Within PBEsol, intermetallic WPt5 (P4/mmm) (at a pressure of 16 GPa) is found to have an average volume per atom of 14.4 Å³/atom.